First-principles data

At the HSE06 hybrid DFT level, F_{i} in ZnGaInO4 (No. 10) (Ga and Zn ordered in rows, charge 0, spin 1/2, about Cs symmetry, nucleus: Ga with 5 O at 1.94 to 2.11 Å and 1 F at 2.03 Å, 4.26 Å from the atom with the most spin) (remark: the isotropic part lacks core polarization) shows a ⁶⁹Ga A-tensor eigenvalue of least magnitude of -6.89 MHz, a gallium-69 hyperfine parameter along the principal axis of second-strongest coupling of -8.10 MHz and a ⁶⁹Ga A-tensor eigenvalue of largest magnitude of -8.31 MHz.
According to RPBE//rev-vdW-DF2, MeCpH adsorbed on Rh(211) (MeCpH: 1-methylcyclopentadiene) (remark: the same calculation in rev-vdW-DF2 missed its lab check on binding energies) has a G_ads (harmonic), 10 Pa, 200 °C of 0.01 eV, a G_ads (harmonic), 10 Pa, 300 °C of 0.29 eV and a G_ads (harmonic), 10 Pa, 400 °C of 0.58 eV.
At the RPBE//r²SCAN+rVV10 level, the reaction HF(g) → HF(surface, split or whole) on amorphous HfO2 with 15.1 HF nm⁻² adsorbed on the clean surface (1.20 nm^2 surface supercell) (remark: not checked against measurements; a rebuilt layer, which a real surface needn't reach; one patch of a glass that a learned potential made) shows an average ΔE of reaction over the coverage range from zero to the present coverage of -0.89 eV and a mean reaction energy between 10.0 nm⁻² and this coverage of -0.65 eV.
According to DFT (PBEsol), Al randomly substituted for W in W2N (No. 141) (concentration 5% on the tungsten sublattice, 3.1 per 100 sites overall) has a typical spacing from one aluminum atom to the closest other aluminum atom of 3.91 Å, a typical separation of Al from its nearest N neighbour of 2.01 Å, a typical separation of Al from its nearest W neighbour of 2.70 Å, a typical spacing from one nitrogen atom to the closest other nitrogen atom of 2.85 Å, a typical separation of N from its nearest W neighbour of 2.10 Å and a typical spacing from one tungsten atom to the closest other tungsten atom of 2.71 Å.
At the scalar-relativistic ωB97M-V level, an isolated In⁰–W⁰ atom pair (lowest-energy state found, with respect to the isolated atoms) (remark: not checked against measurements) shows a pair potential V(r) at r = 0.4 Å of 8046.8 eV, a pair potential V(r) at r = 0.45 Å of 5549.6 eV, a pair potential V(r) at r = 0.5 Å of 3939.2 eV, a pair potential V(r) at r = 0.6 Å of 2140.9 eV, a pair potential V(r) at r = 0.7 Å of 1226.4 eV and a pair potential V(r) at r = 0.8 Å of 719.2 eV.
According to RPBE, self-diffusion of aluminum along the Σ5 (310)[001] symmetric tilt boundary in fcc aluminum (remark: the same calculation in r2SCAN missed its lab check) has an Em of the Al vacancy along [001] of 0.29 eV, an Em of the Al vacancy along [1-30] of 0.42 eV, a self-interstitial migration barrier along [001] (Al) of 0.16 eV and a self-interstitial migration barrier along [1-30] (Al) of 0.45 eV.
According to ωB97M-V/SMD//B3LYP-D4, the aqueous cleavage of the Si-O bond of Si(C2H5)(OH)2-OSiH3 (a cluster model of a low-k film or a silane's monolayer) by HF2⁻ (3 added explicit waters, c(etchant) = 1 mol/L, along the associative path) (remark: this method missed its lab check) has a Gibbs energy change ΔG for forming the prereaction complex from the separated reactants at 25 °C of 15.5 kJ mol⁻¹, a Gibbs energy of activation Δ‡G for TS1 measured from the isolated reactants (formation of the Si-F bond, 25 °C) of 61.1 kJ mol⁻¹, a ΔG of the adduct intermediate with respect to the separate reactants at 25 °C of 49.1 kJ mol⁻¹, a ΔG‡ of the second TS (Si–O scission with H transfer, 25 °C) measured from the separated reactants of 60.7 kJ mol⁻¹ and a ΔG of the product complex vs. separated reactants (25 °C) of 17.8 kJ mol⁻¹.
According to rev-vdW-DF2 on r²SCAN+rVV10 geometries, the reaction Si-O + H2O → Si-OH + H-O of one molecule with one Si-O bond in borosilicate glass with four B to 15 Si (modelled as Si30B8O72) (at the bond with the lowest transition state found) (remark: barely checked against measurements; the glass is a bond-switching model; probably about 0.2 eV too low, to judge by coupled cluster on molecules) has an energy barrier relative to the most stable pre-reaction complex at the bond of 0.50 eV.